Mn2IrCo2PtAl2 (space group P-4m2) by GGA-PBEsol (remark: without LO-TO splitting) -> highest phonon wavenumber at q = 0 (without LO–TO splitting) 361 1/cm
CaInZnSi₂ (space group I4̄m2, tetragonal) by HISS (remark: without LO-TO splitting) -> highest phonon wavenumber at q = 0 (without LO–TO splitting) 454 1/cm
Ta₇Mo (space group R3̄m, rhombohedral) by PET-OMat-S (machine-learned potential) (remark: without LO-TO splitting) -> highest phonon wavenumber at q = 0 (without LO–TO splitting) 182 1/cm
Ta₄V₅ (space group P3̄m1, trigonal) by HSE06 (remark: doubtful: it relaxed to a cell whose proportions differ from the given one's by over 8%; without LO-TO splitting) -> highest phonon wavenumber at q = 0 (without LO–TO splitting) 275 1/cm
Ta₄Ni (space group I4/m, tetragonal) by MACE-MPA-0 (machine-learned potential) (remark: without LO-TO splitting) -> highest phonon wavenumber at q = 0 (without LO–TO splitting) 123 1/cm
NbV₃ (space group P4/nmm, tetragonal) by HSE06 (remark: without LO-TO splitting) -> highest phonon wavenumber at q = 0 (without LO–TO splitting) 285 1/cm
Au₅PbGe (space group P4/mmm, tetragonal) by r²SCAN (remark: without LO-TO splitting) -> highest phonon wavenumber at q = 0 (without LO–TO splitting) 160 1/cm
Ni5Cu7 (space group Cmmm) by EAM (force field) (remark: without LO-TO splitting) -> highest phonon wavenumber at q = 0 (without LO–TO splitting) 298 1/cm